Computed values

compound & symmetry & system & functional & remark & result \\
\hline
(SF6)(F2) & C2/m & (111) surface & r2SCAN+rVV10 & - & surface energy per unit area 0.09 J m⁻² \\
rhombohedral ordered In$_{0.5}$Ga$_{0.5}$Te (31-42) surface & R3m & - & r2SCAN+rVV10 & may be polar & surface energy per unit area 0.30 J m⁻² \\
ZnRh2O4 & Fd-3m & - & DFT (r2SCAN) & - & formation enthalpy -1.15 eV atom⁻¹ \\
hexagonal Ga$_{2}$RhZr$_{6}$ & P-62m & neutral gallium monovacancy (VGa) & DFT (r2SCAN) & - & change in net magnetic moment per vacancy 0.00 Bohr magnetons \\
scheelite WSrO$_{4}$ (001) surface & - & - & r2SCAN+rVV10 & - & semilocal electron affinity χ = E$_{vac}$ − E$_{C}$ 2.64 eV; ionization potential (semilocal DFT) 7.58 eV \\
Nb2B3 & Cmcm & - & DFT (r2SCAN) & - & atomic volume 10.1 Å3/atom \\
monoclinic Cd$_{5}$Hg$_{5}$Te$_{2}$S$_{8}$ & P2$_{1}$ & neutral cadmium monovacancy (VCd) & DFT (r2SCAN) & - & change in net magnetic moment per vacancy 0.00 Bohr magnetons \\
rhombohedral NiSi$_{3}$ & R-3m & - & DFT (r2SCAN) & - & formation enthalpy -0.20 eV atom⁻¹ \\
Ba2ZnHfSnO3 & P4/nmm & - & DFT (r2SCAN) & - & ρ 7.42 g/cm3; E$_{compound}$ − E$_{competing}$ phases 180 meV/atom; cohesion energy 5.30 eV atom⁻¹; electronic density of states at the Fermi level N(E$_{F}$) 0.11 per eV per atom \\
CaPbO3 & R3c & - & hybrid DFT (HSE06) & - & formation enthalpy -1.72 eV atom⁻¹ \\
trigonal Cd$_{2}$Ti$_{2}$N & P-3m1 & - & DFT (r2SCAN) & - & net magnetic moment μ 0.00 μB/atom \\
tetragonal Ni$_{3}$Sb & P-4m2 & - & DFT (r2SCAN) & - & bulk modulus K 65 GPa \\
monoclinic Bi$_{4}$NiFe$_{2}$Mn$_{2}$ & C2/m & - & DFT (r2SCAN) & - & atomic volume 21.2 Å3/atom \\
monoclinic ordered Ge$_{0.75}$Si$_{0.25}$O$_{2}$ (010) surface & P2$_{1}$/c & - & DFT (r2SCAN) & - & surface energy per unit area 1.20 J m⁻² \\
trigonal Ti$_{3}$C & P-3m1 & - & DFT (PBEsol) & - & atomic volume 13.8 Å3/atom \\
monoclinic RuDySi$_{2}$ & P2$_{1}$/m & neutral dysprosium monovacancy (VDy), Dy-rich limit & DFT (r2SCAN) & - & E$_{f}$ 4.25 eV \\